Cu₂NiSi (space group Fmmm, no. 69) by r²SCAN → atomic volume 11.1 Å3/atom